* zircon-type VLuO4 (I4_1/amd, No. 141), +2% [110] uniaxial strain: r²SCAN lowest optical phonon at the zone centre (negative if imaginary) 100.0 cm⁻¹, mean electronic relative permittivity 4.132, long-wavelength refractive index (mean over directions) 2.033
* ZnHgSe2 (P-4m2, No. 115): N12-SX calculated smallest direct gap 0.853 eV
* Zr3Ti3Te4 (Amm2), -1% uniaxial strain along [100]: HSE06+D3(BJ) volume 21.4 Å³/atom
* Cr2Mo6Ti3Zr (R3m, No. 160): DFT-LDA (remark: doubtful: it includes the strain energy of another functional's geometry) formation energy 0.00 eV/atom